Computed values

Compound & Space group & Case & Method & Remark & Result \\
\hline
tetragonal RbWAs$_2$F & P4/mmm & - & PET-MAD-S 1.6 (machine-learned potential) & without LO-TO splitting & highest Γ-point phonon frequency 251 1/cm \\
gamma-TiH & P42/mmc & - & DFT (PBE) & - & volume 10.0 Å³ per atom \\
trigonal Mg$_2$ZnS$_3$ & P3m1 & - & hybrid DFT (HSE06) & - & calculated minimum direct band gap 3.704 eV \\
rhombohedral SrSiSb & R3 & - & PET-OMAD-S (machine-learned potential) & - & lowest ω$_{opt}$(Γ) (< 0 if imaginary) -60.42 1/cm \\
CuPt-ordered InGaAs$_2$ & R3m & (0001) biaxial strain, ε = +3.6% & DFT (PBEsol) & - & ε$_⊥$ (normal to the (0001) plane) -1.958 % \\
monoclinic WMo$_3$S$_3$Te$_5$ & Pm & pressurized to 1 GPa & rev-vdW-DF2 & - & a-axis lattice constant 5.807 angstrom; lattice constant b 3.379 angstrom; lattice constant c 13.71 angstrom; mass density 7.451 g/cm^3; mean NN distance 2.538 angstrom; smallest first-neighbour distance of tellurium 2.709 angstrom \\
B2NP & P3m1 & - & GFN1-xTB (tight binding) & - & hole conductivity effective mass (directional harmonic mean) 0.366 m0; modulus of rigidity (Hill average) 174.3 GPa; isotropic Young's modulus in the Voigt–Reuss–Hill (VRH) scheme 412.8 GPa; elastic constant C$_{11}$ 435.3 GPa; elastic constant C$_{12}$ 85.23 GPa \\
rhombohedral Ta$_3$Nb$_2$C$_5$ & R$\bar{3}$m & +1% uniaxial strain parallel to [11$\bar{2}$0] & PET-OMat-S (machine-learned potential) & - & volume 11.4 Å³ per atom \\